First-principles data

At the DFT-PBE level, C5Si4Ti in #160 shows a volume of 11.0 Å³ per atom.
According to r2SCAN+D3(BJ), Se8Sn3Ta in #12 has a volume of 26.0 Å³ per atom.
According to PET-OMat-S (machine-learned potential), NiRuSiSn in #31 has a volume of 15.9 Å³ per atom.
According to PBE+D3(BJ), WMoSe3Te in C2/m has a volume of 20.9 Å³ per atom.